r²SCAN+rVV10 run on SnNb2O6 [C2/c], (100) surface, against: water finished: semilocal ionisation energy = 5.25 eV, semilocal electron affinity = 3.37 eV
HSE06 run on AgAl3As2Te2 [#35] finished: calculated least direct gap = 1.57 eV
the study of a defect (r²SCAN, against HSE06's band edges) run on Y3IrO6 [#148], O self-interstitial finished: defect's formation energy in mid-gap, under the growth that favours it = -0.25 eV, interstitial's formation energy in mid-gap, from its element = -1.74 eV
r2SCAN run on Y6RhAg5 [#65] finished: volume = 23.1 Å³/atom
r2SCAN run on ordered Hf0.5Zr2.5Si2(211) surface [#83] finished: surface energy = 2.00 J/m2
r2SCAN run on VAu4 [I4/m] finished: volume = 17.0 Å³/atom
r²SCAN+rVV10 run on InSb2Se3 [#12] finished: volume = 28.9 Å³/atom
r²SCAN+rVV10 run on Sn3S [#25] finished: net moment = 0.00 μB/atom
r2SCAN run on Ag2MgSnSe4 [#121] finished: calculated band gap = 0.47 eV
r2SCAN run on K2Cu(C2H3O2N3)2·4H2O [#14] finished: shear modulus = 8 GPa, Young's modulus = 21 GPa
r2SCAN run on Fe5Al4(110) surface [#139] finished: surface energy = 1.66 J/m2
r2SCAN run on In31ZrN32 [#221] finished: net moment = 0.00 μB/atom
r2SCAN run on CoNiSi4 [#123] finished: shear modulus = 88 GPa, Young's modulus = 228 GPa
r²SCAN+rVV10 run on Mg3Pd3Zn2 [Immm] finished: density = 7.16 g/cm³, energy above competing phases = 23 meV/atom, cohesive energy = 3.32 eV/atom, states at Fermi level = 0.24 per eV per atom
r2SCAN run on Ti3InN [Pm-3m], (100) surface (remark: on the Ti2N side of (100), next to Ti) finished: barrier to splitting adsorbed H2 in r2SCAN = 0.26 eV, energy of H2's fragments side by side in r2SCAN = -1.42 eV, transition-state energy for splitting H2 in r2SCAN = -0.11 eV
HSE06 run on K2HfI6 [#12] finished: calculated least direct gap = 3.13 eV, calculated band gap with spin-orbit coupling = 2.79 eV